First-principles data

1. CuRuO4, (010)-cut slab, about 9 Å thick ({100} on the underlying tetragonal axes), with Se for the outermost O: hybrid DFT (HSE06) D(E) averaged from about 0.2 eV below to about 0.2 eV above E_F 0.215 states/eV per atom
2. ZrW2MoN2 in P4mm, (110) surface, 4.3 Å film: r2SCAN+rVV10 (remark: doubtful) D(E) averaged from about 0.2 eV below to about 0.2 eV above E_F 0.872 states/eV per atom
3. CdMg2N2 in I4/mmm, #139: DFT (r2SCAN) D(E) averaged from about 0.2 eV below to about 0.2 eV above E_F 0.143 states/eV per atom
4. PtNb4Ta5, (110)-cut slab, about 9 Å thick ({110} on the underlying cubic axes), with V for the outermost Nb: BEEF-vdW D(E) averaged from about 0.2 eV below to about 0.2 eV above E_F 1.227 states/eV per atom
5. TaZr3Se7Te in Cm, #8, two-dimensional (2D) nanosheet, 1 layer: r2SCAN+rVV10 D(E) averaged from about 0.2 eV below to about 0.2 eV above E_F 0.330 states/eV per atom
6. GaTi2N(11-20) surface in R3m, #160, 7.4 Å film: HISS D(E) averaged from about 0.2 eV below to about 0.2 eV above E_F 0.405 states/eV per atom
7. Cu3Au5(110) surface in P4/mmm, #123, 10.0 Å film: v2-sregTM D(E) averaged from about 0.2 eV below to about 0.2 eV above E_F 0.283 states/eV per atom
8. SnGaAu2La(100) surface in P4/nmm, #129, 9.1 Å film: optB88-vdW D(E) averaged from about 0.2 eV below to about 0.2 eV above E_F 0.651 states/eV per atom
9. Co2Fe8Si(100) surface in C2/m, #12, 13.7 Å film: r2SCAN+rVV10 D(E) averaged from about 0.2 eV below to about 0.2 eV above E_F 0.546 states/eV per atom, DOS spin polarization near E_F -47.45 %, highest spin magnetic moment among all atomic sites 3.056 μB
10. ordered Mg0.8Zn0.2In(110) surface in P4/mmm, #123, 4.5 Å film: DFT (r2SCAN) (remark: doubtful) D(E) averaged from about 0.2 eV below to about 0.2 eV above E_F 0.474 states/eV per atom
11. Rh2NbCa, (110)-cut slab, about 9 Å thick (on the ordered crystal's own axes), with Sr for the outermost Ca: DFT-PBEsol D(E) averaged from about 0.2 eV below to about 0.2 eV above E_F 0.797 states/eV per atom
12. ScCr2Ga4 in I4/mmm, (101) surface, 3.9 Å film: DFT (r2SCAN) (remark: doubtful: the cell's symmetry or starting geometry may have kept it from a lower structure) D(E) averaged from about 0.2 eV below to about 0.2 eV above E_F 0.451 states/eV per atom, DOS spin polarization near E_F -4.03 %, highest spin magnetic moment among all atomic sites 0.450 μB
13. Ni2CuAl3 in P4/mmm, (110) surface, 6.1 Å film: DFT-PBEsol D(E) averaged from about 0.2 eV below to about 0.2 eV above E_F 0.435 states/eV per atom
14. AuMgBa2(11-20) surface in R3m, #160, 4.7 Å film: vdW-DF-C09 (remark: doubtful) D(E) averaged from about 0.2 eV below to about 0.2 eV above E_F 0.710 states/eV per atom
15. AgAl6 in R-3m: TASK D(E) averaged from about 0.2 eV below to about 0.2 eV above E_F 0.293 states/eV per atom
16. FeMnB2(010) surface in Amm2, #38, 8.7 Å film: HISS D(E) averaged from about 0.2 eV below to about 0.2 eV above E_F 0.159 states/eV per atom, DOS spin polarization near E_F 30.06 %, highest spin magnetic moment among all atomic sites 3.858 μB
17. Sn2Ir, (311)-cut slab, about 8 Å thick, with Pb for the outermost Sn: BEEF-vdW D(E) averaged from about 0.2 eV below to about 0.2 eV above E_F 0.646 states/eV per atom
18. CaNiSi2 in P63/mmc, (11-20) surface, 9.6 Å film: r2SCAN+rVV10 D(E) averaged from about 0.2 eV below to about 0.2 eV above E_F 0.395 states/eV per atom
19. Zn5MnHf6(001) surface in Immm, #71, 20.5 Å film: r2SCAN+rVV10 D(E) averaged from about 0.2 eV below to about 0.2 eV above E_F 0.575 states/eV per atom
20. ordered ZrIn0.5Al0.5(100) surface in I4/mmm, #139, 6.5 Å film: DFT-PBEsol D(E) averaged from about 0.2 eV below to about 0.2 eV above E_F 1.042 states/eV per atom
21. NbTi4N4(100) surface in I4/m, #87, 6.7 Å film: DFT-PBEsol D(E) averaged from about 0.2 eV below to about 0.2 eV above E_F 0.684 states/eV per atom
22. CoRu2 in P-3m1, #164: HISS D(E) averaged from about 0.2 eV below to about 0.2 eV above E_F 0.402 states/eV per atom, DOS spin polarization near E_F 2.80 %, highest spin magnetic moment among all atomic sites 2.002 μB
23. GaPt2Sc2, (100)-cut slab, about 8 Å thick (on the ordered crystal's own axes): HSE12s+SOC D(E) averaged from about 0.2 eV below to about 0.2 eV above E_F 0.503 states/eV per atom
24. AuSn4Sb2 in C2/m: DFT (r2SCAN) D(E) averaged from about 0.2 eV below to about 0.2 eV above E_F 0.367 states/eV per atom
25. Pd2YMg in P4/mmm, #123: DFT (LDA) D(E) averaged from about 0.2 eV below to about 0.2 eV above E_F 0.398 states/eV per atom, average Fermi velocity 6.649 10⁵ m/s
26. Sn4Co(001) surface in I4_1/acd, #142, 17.3 Å film: BEEF-vdW (remark: doubtful) D(E) averaged from about 0.2 eV below to about 0.2 eV above E_F 0.569 states/eV per atom
27. Al4CuIr2(10-11) surface in R-3m, #166, 10.8 Å film: DFT (r2SCAN) D(E) averaged from about 0.2 eV below to about 0.2 eV above E_F 0.358 states/eV per atom
28. Y3AsS2(10-10) surface in P-3m1, #164, 6.8 Å film: vdW-DF2 D(E) averaged from about 0.2 eV below to about 0.2 eV above E_F 0.540 states/eV per atom
29. ZrLaTe3(001) surface in C2/m, #12, 9.4 Å film: r2SCAN+SOC D(E) averaged from about 0.2 eV below to about 0.2 eV above E_F 0.568 states/eV per atom
30. AlZnCa4 in P4/mmm, #123: hybrid DFT (HSE06) D(E) averaged from about 0.2 eV below to about 0.2 eV above E_F 0.593 states/eV per atom
31. Pt2Sn3 in R-3c: r2SCAN+SOC (remark: doubtful) D(E) averaged from about 0.2 eV below to about 0.2 eV above E_F 0.310 states/eV per atom
32. BiAuPd4Mg2(11-20) surface in R-3m, #166, 11.3 Å film: HSE12s D(E) averaged from about 0.2 eV below to about 0.2 eV above E_F 0.333 states/eV per atom